Simulation summary

crystal & case & theory & remark & result \\
\hline
adsorbed H atom on Rh(111) & - & rev-vdW-DF2 & this method missed its lab check & H$_2$(g)-referenced formation energy -0.52 eV \\
polar orthorhombic (Pca21) ZrO2 with Sr on 3.12% of the cation sites and compensating vacancies on 1.56% of the O sites & clamped to the polar phase's (001) plane at -3% biaxial strain, in its own lowest orientation, one quasi-random Zr31SrO63 cell & LDA & not checked against measurements & energy relative to the polar orthorhombic Pca2_1 film -61.0 meV per formula unit \\
amorphous Al$_2$O$_3$ surface with an OH density of 7.2 nm⁻² & reaction W(CO)6 → W(CO)5* + CO at a full inhibitor layer of (dimethylamino)trimethylsilane (bound by SiMe3(NMe2) + H* → SiC3H9* + C2H7N; 2.7 per nm²), 1.11 nm² surface unit cell, gas-phase pressure of 10 Pa & transition-state theory on optB88-vdW//r²SCAN+rVV10 & not checked against measurements; one patch of a glass that a learned potential made; the slab has a lower form; with estimated vibrations & lg(r$_{net}$ / s⁻¹) per site, competing pathways excluded, T = 150 °C -26.9; lg(r$_{net}$ / s⁻¹) per site, competing pathways excluded, T = 250 °C -21.9; lg(r$_{net}$ / s⁻¹) per site, competing pathways excluded, T = 350 °C -18.4 \\
gas-phase dissociative ionization e⁻ + AsCl2(SMe) → AsCl(SMe) + Cl⁺ + 2 e⁻ & - & r²SCAN-D4//ωB97X-D3(BJ) & not checked against measurements & 0 K thermochemical threshold energy 16.21 eV \\